ωB97M-V//ωB97X-D3(BJ) predicts that the reaction CF3COOH(g) + e⁻ → CF3CO(g) + OH⁻(g) (parent molecule: trifluoroacetic acid) (remark: not checked against measurements) has a thermodynamic threshold (T = 0 K) of 2.97 eV.